formula, space group, system, method, remark, result
Li3N, Pm-3m, uniaxial [001] strain of +1.5%, PET-MAD-S 1.6+D3(BJ) (machine-learned potential), -, strain energy per atom 1.164 meV atom⁻¹; uniaxial tensile stress (negative in compression) 1.719 GPa
ordered Sn0.125Si0.875, P-4m2, "+2.4% biaxial strain in (001), no Poisson relaxation", GFN1-xTB (tight binding), -, strain energy per atom 13.47 meV atom⁻¹; half-trace of the in-plane stress tensor (compression negative) 3.621 GPa
CoPd3, P4/mmm, (001)-plane biaxial strain: +2%, DFT (PBEsol), doubtful, strain energy per atom 6.327 meV atom⁻¹
ordered Cd0.4Zn0.6Te, I-4m2, sheared by +2.4% between the [100] and [001] axes, SOGGA, -, strain energy per atom 1.355 meV atom⁻¹; τ 0.601 GPa
K2AgSbO4, I-4, (001)-plane biaxial strain: +2%, DFT (PBEsol), -, strain energy per atom 3.098 meV atom⁻¹; half-trace of the in-plane stress tensor (compression negative) 1.424 GPa
LaRh2B2O, I4/mmm, sheared by +4.5% between the [110] and [001] axes, PET-MAD-S 1.6 (machine-learned potential), -, strain energy per atom 6.560 meV atom⁻¹; τ 3.740 GPa
rock-salt PbSe, Fm-3m, "+1% biaxial strain in the (110) plane, other dimensions held", r2SCAN+rVV10, -, strain energy per atom 2.234 meV atom⁻¹; half-trace of the in-plane stress tensor (compression negative) 1.212 GPa
AlBN2, P3m1, "+1% biaxial strain in (0001), no Poisson relaxation", DFT (PBEsol), -, strain energy per atom 2.911 meV atom⁻¹; half-trace of the in-plane stress tensor (compression negative) 5.689 GPa
Ga2Al2N3P, Cmm2, (001)-plane biaxial strain: +1.5%, DFT (PBEsol), -, strain energy per atom 3.740 meV atom⁻¹; half-trace of the in-plane stress tensor (compression negative) 3.070 GPa
GeSi2, I41/amd, uniaxial [100] strain of +1%, GFN1-xTB (tight binding), -, strain energy per atom 0.783 meV atom⁻¹; uniaxial tensile stress (negative in compression) 1.068 GPa
In3AlP3Sb, R3m, sheared by +2.25% between the [0001] and [11-20] axes, r2SCAN meta-GGA, -, strain energy per atom 1.188 meV atom⁻¹; τ 0.637 GPa
LaHfNbO6, P-31c, (0001)-plane biaxial strain: -0.5%, r2SCAN+D3(BJ)-ATM, -, strain energy per atom 0.672 meV atom⁻¹; half-trace of the in-plane stress tensor (compression negative) -1.517 GPa
Zn4As2IBr, I-4, "+1.6% biaxial strain in (100), no Poisson relaxation", DFT (PBEsol), -, strain energy per atom 3.617 meV atom⁻¹; half-trace of the in-plane stress tensor (compression negative) 1.371 GPa
InAlSTe, Pm, (001)-plane biaxial strain: +1%, PET-OMAD-S+D3(BJ) (machine-learned potential), -, strain energy per atom 0.904 meV atom⁻¹; half-trace of the in-plane stress tensor (compression negative) 0.598 GPa
Cr2Co, Fd-3m, (111)-plane biaxial strain: -1%, MEAM (force field), -, strain energy per atom 5.819 meV atom⁻¹; half-trace of the in-plane stress tensor (compression negative) -7.438 GPa
ordered Cd0.25Zn0.75Te, R3m, uniaxial [11-20] strain of +1.5%, bond-order (force field), -, strain energy per atom 0.837 meV atom⁻¹; uniaxial tensile stress (negative in compression) 0.623 GPa
ScGaAl2N4, P-42m, uniaxial [001] strain of -4.5%, r2SCAN meta-GGA, -, strain energy per atom 9.229 meV atom⁻¹; uniaxial tensile stress (negative in compression) -5.015 GPa
PtPdSe4, P21/c, (001)-plane biaxial strain: +4.5%, rVV10, -, strain energy per atom 28.75 meV atom⁻¹; half-trace of the in-plane stress tensor (compression negative) 3.743 GPa
CoPdCu2N, P4/mmm, (001)-plane biaxial strain: -3%, r2SCAN meta-GGA, "doubtful: the cells may be in different spin or electronic states, so their differences needn't come from the stated change", strain energy per atom 6.067 meV atom⁻¹
ScCoIr2B2, Cccm, (010)-plane biaxial strain: +2%, PET-OMat-S (machine-learned potential), -, strain energy per atom 11.91 meV atom⁻¹; half-trace of the in-plane stress tensor (compression negative) 7.598 GPa
In3Ga2P3Sb2, R3m, +3% uniaxial strain along [1-100], DFT (PBEsol), -, strain energy per atom 5.356 meV atom⁻¹; uniaxial tensile stress (negative in compression) 1.929 GPa
SrGeF6, Fm-3m, (111)-plane biaxial strain: -1.2%, DFT (PBEsol), -, strain energy per atom 0.611 meV atom⁻¹; half-trace of the in-plane stress tensor (compression negative) -0.435 GPa
ZnS, P63mc, "+3% biaxial strain in (0001), no Poisson relaxation", r2SCAN meta-GGA, -, strain energy per atom 19.53 meV atom⁻¹; half-trace of the in-plane stress tensor (compression negative) 4.986 GPa
Cr2InB2, Cmmm, "[010] axis strained by +4.5%, remaining dimensions unchanged", SevenNet-l3i5 (machine-learned potential), -, strain energy per atom 11.26 meV atom⁻¹; uniaxial tensile stress (negative in compression) 6.610 GPa